HfNb$_3$Ru$_2$N$_6$ in P3m1 by PBEsol (remark: without LO-TO splitting) → maximum zone-center phonon frequency (no LO-TO splitting) 641 cm^-1
ZrRuCoP2 in I-4m2 by PBEsol+DMFT → max. long-lived d moment (PM state) 0.134 μ_B, instantaneous d-shell moment (maximum over sites) 1.418 μ_B, effective mass enhancement 1.171